{"formula": "hydroxylated monoclinic HfO2(-111), with 2.3 terminal OH and 2.3 bridging OH per nm²", "case": "surface Hf atom (bonded to 6 O, and to O of the adsorbate; 1.9 Å below the adsorbate-free surface's top heavy atom; one of 2 alike) beside the adsorbed product of the step Cr(CO)6 → Cr(CO)5* + CO, coverage 0.76 per nm²", "xc": "HSE06 ΔSCF on r2SCAN+rVV10 geometries", "remark": "its lab check passed, but had no case like this; the product may have lower forms; less sure, as electrons probably drifted into a level that the hole pulls down; less sure for a transition metal in a compound", "Hf 4f7/2 relative binding energy (substrate line set to zero) [eV]": 0.18}